Formula; Symmetry; Case; Method; Remark; net spin moment [μ_B/atom]; lab value
Ba2LaFe3O9; P-3m1, #164; at 5 GPa; DFT (PBE); -; 0.66; -
VSnS4; P2/m, #10; lattice parameters set to VSnSe4 values; r2SCAN meta-GGA; -; 0.00; -
Ni3Pt; Pm-3m, #221; lattice parameters set to Ni3Fe values; DFT (PBE); doubtful; 0.62; unstrained Ni3Pt (Cu3Au type, Pm-3m): saturation moment per atom 0.415 μB (0 K, ordered state)
CoNi2Si; Fm-3m, #225; -; r2SCAN meta-GGA; -; 0.47; -
TiCo2Pd; P4mm; -; DFT (PBEsol); -; 0.89; -
LiFeC2O6; R32, #155; -; DFT (PBEsol); -; 0.50; -
ZnCrF6; R-3, #148; lattice parameters set to ZnPtF6 values; DFT (PBE); -; 0.25; -
FeMnPdNi; Pmmm, #47; lattice parameters set to FePtPdNi values; DFT (PBE); -; 1.88; -